DFT results

SiHCl3* → SiHCl2* + Cl* on Si-terminated CoSi2(111) with 16.1 Si/nm² preadsorbed (1.12 nm² cell) was studied in harmonic transition-state theory on r²SCAN+rVV10//rev-vdW-DF2 (remark: the same calculation in rev-vdW-DF2 missed its lab check on clean surfaces' barriers), where its log10 of the rate constant of the forward reaction in s⁻¹ at 200 °C equals 4.4, its log10 of the rate constant of the forward reaction in s⁻¹ at 300 °C equals 5.8, its log10 of the rate constant of the forward reaction in s⁻¹ at 400 °C equals 6.8, its log10 of the reverse rate constant in s⁻¹ at 300 °C, per site at unit coverages equals -2.8 and its log10 of the reactive uptake coefficient per gas-surface collision at T = 300 °C equals -7.2.